First-principles data

Cu5O4(PO4)2 (P-1), (120) surface, ending in half a plane of O over O, half a plane of O and CuO2P by r²SCAN => empty surface state depth below E_C 0.18 eV, direction-averaged surface stress (tensile positive) 0.7 N/m